Simulation summary

Q: What does r²SCAN give for a (11-21) grain boundary in Ru with S in hole 3?
A: The segregation energy per defect is -0.964 eV, the boundary energy is 0.284 J/m², the excess volume is 0.762 Å and the specific resistance is 0.838 fΩ m².

Task: estimate the PET-MAD (a learned potential) result for a Σ13(320) grain boundary in Mo with S in hole 1 and S for its roomy atom and S for its tight atom.
Answer: segregation energy per defect -2.13 eV and excess volume 1.16 Å